First-principles data

chalcopyrite Ga₀.₅Al₀.₅As, neutral Ga-on-Al antisite (Ga_Al), 40-atom cell by HSE06 -> theoretical largest E_g near the Fermi energy 1.989 eV, theoretical energy gap between occupied and unoccupied states 1.989 eV